DFT results

wurtzite-structure GaN with 20.8% of its cation sites occupied by Sc, stress-free, one quasi-random Ga38Sc10N48 cell
functional: r²SCAN+rVV10
remark: not checked against measurements
clamped static relative permittivity perpendicular to the c axis: 10.26
clamped static relative permittivity along the c axis: 12.03